Calculated properties

DFT-PBEsol predicts that BeCdZn<sub>2</sub>Se<sub>4</sub> (R3m) (remark: doubtful) has a static dielectric constant of 10.2.

DFT-PBEsol predicts that ZnCrF<sub>6</sub> (R-3) has a cell volume per atom of 12.1 A^3/atom.

r2SCAN+SOC predicts that Ta<sub>3</sub>Nb<sub>3</sub>Ru<sub>2</sub> (I4mm) has a formation energy from the elements of -0.26 eV atom⁻¹.

DFT-r2SCAN predicts that Rh<sub>2</sub>NiIn<sub>4</sub> (I4/mmm) has an electronic DOS in a window of about ±0.2 eV centered on the Fermi energy of 0.503 states/eV per atom.

DFT-PBEsol gives KRbCu<sub>2</sub>ZrTe<sub>4</sub> (P2) a bulk modulus B<sub>0</sub> of 26 GPa.

DFT (LDA) predicts that Cu<sub>3</sub>PtNi<sub>2</sub> (P3m1) has a calculated bandgap of 0.00 eV.

vdW-DF3-opt1 predicts that Ba<sub>2</sub>Cd<sub>3</sub>AgGe<sub>4</sub> (C222) has a calculated bandgap of 0.00 eV.

DFT-PBEsol predicts that Ti<sub>4</sub>Zn<sub>3</sub>Hg (I4/mmm) has a formation energy from the elements of -0.18 eV atom⁻¹.

DFT-r2SCAN gives Fe<sub>7</sub>Al<sub>2</sub> (P-3m1) (at 9 GPa) an electronic DOS in a window of about ±0.2 eV centered on the Fermi energy of 0.487 states/eV per atom, a DOS spin polarization near E<sub>F</sub> of -33.89 % and a largest on-site spin moment of 2.578 μB.

DFT-r2SCAN gives Ta<sub>5</sub>NbAs<sub>2</sub>P<sub>4</sub> (P1) an average distance d<sub>avg</sub> from Ta to the 6 nearest atoms of 2.561 angstrom.

LAK gives CsKBr<sub>2</sub> (Fm-3m) a hole effective mass m<sub>h</sub>* harmonically averaged over directions of 1.277 m0.

r2SCAN+D3(BJ)-ATM gives Hg<sub>2</sub>Zn<sub>3</sub>S<sub>2</sub>Te<sub>3</sub> (Imm2) (+2% uniaxial strain along [100]) a cell volume per atom of 27.1 A^3/atom.

HSE12s predicts that PbZn<sub>4</sub>SSe<sub>4</sub> (R3m) (on the lattice of CdZn4SSe4) has a calculated bandgap of 1.44 eV.

DFT-PBEsol gives BaAg2MoS4 (I222) (remark: not the ground state) a cell volume per atom of 23.0 A^3/atom.

DFT-r2SCAN predicts that Sr<sub>2</sub>IrCd (Cm) (+1.5% biaxial strain in the (001) plane) has a minimum optical phonon frequency ω<sub>min</sub> at the Γ point (imaginary modes negative) of 75.90 cm-1.

MACE-MPA-0 (machine-learned potential) predicts that Sr2TaNbO7 (Cm) has a polycrystalline shear wave velocity of 2.084 km/s and an elastic Debye temperature θ<sub>D</sub> of 264.5 K.

r2SCAN+D4 gives Ba5AsP7 (Cm) a m<sub>e</sub>* of 0.47 m0.

AK13 gives HfSi3C4 (P-4m2) a calculated min. direct gap of 1.625 eV.

DFT (LDA) predicts that Cs2MnI5Br (I4mm) (remark: doubtful: it includes the strain energy of another functional's geometry) has a formation energy from the elements of -1.21 eV atom⁻¹.

DFT-r2SCAN predicts that MgCa3O4 (Cmmm) has a calculated density of 3.384 g cm⁻³, a mean nearest-neighbor separation of 2.301 angstrom, a lattice parameter a of 6.617 angstrom, a unit cell dimension b of 9.348 angstrom, a c of 3.309 angstrom and an average of the 6 shortest interatomic distances from the Ca site of 2.364 angstrom.

HSE06+BSE predicts that cubic diamond (C) (-1.5% biaxial strain in the (110) plane) has a n<sub>BSE</sub>(589 nm) of 2.494. In the lab, unstrained C (diamond, Fd-3m) shows a refractive index of 2.4 (293 K).

DFT-r2SCAN predicts that Ba<sub>2</sub>Br<sub>5</sub> (Ibam) (-2.25% biaxial strain in the (001) plane) has a minimum optical phonon frequency ω<sub>min</sub> at the Γ point (imaginary modes negative) of 45.68 cm-1.

DFT-PBEsol gives ZrFe<sub>4</sub>Pd (F-43m) a calculated bandgap of 0.00 eV.

DFT (LDA) predicts that CsCl-type LuHg (Pm-3m) has an electronic DOS in a window of about ±0.2 eV centered on the Fermi energy of 0.798 states/eV per atom and an average Fermi velocity of 4.543 10⁵ m/s.